DFT results

We ran r2SCAN+rVV10 on AlMe3 adsorbed on fluorinated monoclinic HfO2(001), with 7.6 bridging F per nm² (coverage 0.95 per nm², intact) (remark: not checked against measurements; one of several forms of this termination; the surface is metastable, as it has a lower form) and found that its adsorption energy (against half a free Al2Me6 molecule) is -1.21 eV.
We ran DD-PBE0 on HSE06 geometries on the Ge(Si)-Ge(Si) complex in quartz (SiO2) (#154) (charge -1, spin 1/2, about C1 symmetry, nucleus: O with 2 Ge at 1.72 to 1.92 Å, 1.92 Å from the atom with the most spin) (remark: this charge is never the stable one; the sign means little, as η is near 1) and found that its quadrupole coupling eQVzz/h of ¹⁷O is 6.07 MHz.
We ran ωB97X-D3(BJ) on gaseous MoCpCl(CO)3⁺ (doublet, cation of: tricarbonylchloro(cyclopentadienyl)molybdenum) and found that its zero-point energy is 3.060 eV.
We ran PBEsol on r2SCAN geometries on glide on (111) with slip vector 1/6[11-2] in Au (#225) (3% out-of-plane compression, with work against the resulting constant stress counted in the energy) (remark: not checked against measurements) and found that its unstable stacking fault energy (relaxed only along the normal) is 151 mJ/m² and its fault energy after the whole slip (relaxed only along the normal) is 60.4 mJ/m².
When a Zn atom (neighbours O at 1.89, 2.02 and 2.07 Å; H at 1.58 Å; nearest metal Zn at 2.86 Å; 1.58 Å from the defect) at interstitial H (charge -1; as H on metal; nearest metals Zn at 1.6 Å, Zn at 1.9 Å, Zn at 2.4 Å, Zn at 2.4 Å and Zn at 2.9 Å) in amorphous indium zinc oxide with an atomic In:Zn ratio of 1:5 is calculated with LAK on r2SCAN geometries (remark: such values missed their lab check; a learned potential made the glass; usually not the lowest form at this charge), the quadrupole coupling C_Q of ⁶⁷Zn is -20.7 MHz and the field-gradient asymmetry η is 0.82.
When the reaction Hf(NH)I2* → Hf(NH)I* + I* on Hf/N-terminated HfN(100) is calculated with harmonic transition-state theory on r2SCAN+rVV10//rev-vdW-DF2 (remark: the same calculation in rev-vdW-DF2 missed its lab check on barriers; the program warned about an electronic state), the log10 of the forward rate constant in s⁻¹ (200 °C) is 8.8, the log10 of the forward rate constant in s⁻¹ (300 °C) is 9.5, the log10 of the forward rate constant in s⁻¹ (400 °C) is 9.9 and the log10 of the backward rate constant in s⁻¹ (300 °C, per site at unit coverages) is 8.8.
We ran ωB97M(2)//PBE0-D3(BJ) on gaseous Ni(dmae)2 (dmae: 2-dimethylaminoethoxo) (remark: a ground state's spin is unsure) and found that its energy of the triplet relative to the singlet is 66.8 kJ/mol.
When the PF2 adsorbate on Pt(111) is calculated with r2SCAN+rVV10//rev-vdW-DF2 (remark: the same calculation in rev-vdW-DF2 missed its lab check), the formation energy (against HF(g), PH3(g) and H2(g)) is -3.38 eV.